Computed values

CaBi2F8 (space group I4/mmm) was studied in r2SCAN shifted to the HSE06 gap with spin–orbit coupling, where its refractive index at long wavelengths equals 1.70, its electronic permittivity equals 2.90, its refractive index at 589 nm equals 1.73, its birefringence at long wavelengths equals 0.033, its birefringence at 589 nm equals 0.036 and its Abbe number equals 33.
Within r2SCAN shifted to the HSE06 gap, Zn5In2S8 (space group I-4m2, no. 119) is found to have a refractive index at long wavelengths of 2.33, an electronic permittivity of 5.43, a refractive index at 589 nm of 2.45, a birefringence at long wavelengths of 0.011, a birefringence at 589 nm of 0.015 and an onset of direct absorption at 1 per μm of 2.71 eV.
C4H12ORe (space group C2/c, no. 15) was studied in r2SCAN+rVV10 shifted to the HSE06 gap, where its refractive index at long wavelengths equals 1.77, its electronic permittivity equals 3.14, its refractive index at 589 nm equals 1.81, its birefringence at long wavelengths equals 0.045, its birefringence at 589 nm equals 0.044 and its Abbe number equals 30.
Within r2SCAN shifted to the HSE06 gap, SrHf(AsO4)2 (space group C2/m, no. 12) is found to have a refractive index at long wavelengths of 1.73, an electronic permittivity of 2.99, a refractive index at 589 nm of 1.75, a birefringence at long wavelengths of 0.044, a birefringence at 589 nm of 0.045 and a Abbe number of 53.
Within r2SCAN+rVV10 shifted to the HSE06 gap, Rb6O(AsO4)Cl (space group F-43m, no. 216) is found to have a refractive index at long wavelengths of 1.61, an electronic permittivity of 2.59, a refractive index at 589 nm of 1.65, a Abbe number of 17, an onset of direct absorption at 1 per μm of 2.97 eV and a calculated onset above band gap of 0.10 eV.
Within r2SCAN+rVV10 shifted to the HSE06 gap, C16H18O8Zn (space group C2, no. 5) is found to have a refractive index at long wavelengths of 1.72, an electronic permittivity of 2.97, a refractive index at 589 nm of 1.76, a birefringence at long wavelengths of 0.154, a birefringence at 589 nm of 0.168 and a Abbe number of 29.
SrCaAuBi (space group F-43m, no. 216) was studied in r2SCAN shifted to the HSE06 gap with spin–orbit coupling, where its refractive index at long wavelengths equals 6.55, its electronic permittivity equals 42.8, its refractive index at 589 nm equals 2.62, its onset of direct absorption at 1 per μm equals 0.20 eV, its calculated onset above band gap equals 0.09 eV and its onset of direct absorption at 10 per μm equals 0.64 eV.
K2Ag2CaCl6 (space group C2/m, no. 12) was studied in r2SCAN+rVV10 shifted to the HSE06 gap, where its refractive index at long wavelengths equals 1.70, its electronic permittivity equals 2.89, its refractive index at 589 nm equals 1.73, its birefringence at long wavelengths equals 0.058, its birefringence at 589 nm equals 0.062 and its Abbe number equals 37.